Computed values

Crystal & Case & Theory & Remark & E_des(etch product) [eV] \\
\hline
amorphous ZrF4 model & reaction Zr(OCH3)* + 3 F* → Zr vacancy + ZrF3(OCH3)(g) at a top Zr atom (originally bonded to 6 F), in-plane supercell area: 1.39 nm2 & HSE06-D3(BJ)//r2SCAN+rVV10 & not checked against measurements; one site of one small amorphous model & 3.08 \\